| Crystal | Space group | Case | observed | Method | Remark | Result |
|---|---|---|---|---|---|---|
| InGa₃Se₃S | P3m1 | Sn substitutional on In, 1 in 4 | - | PBE+D3(BJ) | - | length of lattice vector a 3.787 Å; c 15.97 Å; average bond length at the dopant site (4 nearest neighbors) 2.645 Å; change in average atomic volume -0.420 % |
| willemite-II Si₃N₄ | - | C substitutional on N, 1 in 16 | - | DFT-LDA | - | cell spin magnetic moment 1 μB; maximum local spin moment 0.224 μB |
| Ti₂CN | R-3m | F substitutional on N, 1 in 7 | - | BLYP | - | DOS within ~0.4 eV of EF 0.338 states/eV per atom |
| TiAl | - | (110)-oriented film, about 10 Å thick ({100} on the underlying cubic axes), with Ge for the outermost Al | - | GGA-PBE | - | calculated energy gap 0.00 eV |
| SiS₂ | P4₂/nmc | two-dimensional structure, 3 layers | - | HSE06@PBE | - | E_vac − E_CBM 3.60 eV |
| (11-20) LuCuNI surface | P3m1 | 7.4 Å film | - | PET-OMAD-S (machine-learned potential) | - | E_surf 0.68 J m-2 |
| InAl₂As₃ | Imm2 | - | - | SCAN | - | calculated Eg (direct) 1.268 eV |
| Li₅ScN₂Te | P4/mmm | neutral Sc self-interstitial, 36-atom cell, from the pure elements | - | DFT-LDA | - | defect formation energy -0.72 eV |
| TiCuAl₄ | Cmmm | neutral Ti on the Al site (site 5 of 5), 24-atom cell | - | GGA-PBE | - | DOS within ~0.4 eV of EF 0.521 states/eV per atom |
| (11-20) Na₂PtC₂ surface | P-3m1 | 9.1 Å film | - | HSE06@PBE | - | E_vac − E_CBM 3.24 eV |
| 1T-TaSe2 | P-3m1 | sheet, 1 layer | - | optB88-vdW | - | DOS within ~0.2 eV of EF 0.622 states/eV per atom |
| wurtzite InP | P63mc | (10-10) surface, 10.7 Å film | InP (F-43m): surface energy = 0.86 J/m² ((110) face, fracture surface energy) | GGA-PBE | doubtful: it includes the strain energy of another functional's geometry | E_surf 0.50 J m-2 |